First-principles data

- CrVB₂ [Amm2], SL with (m, n) = (3, 3): r2SCAN mean nearest-neighbour (NN) distance of vanadium for a coordination number of 7 2.222 Å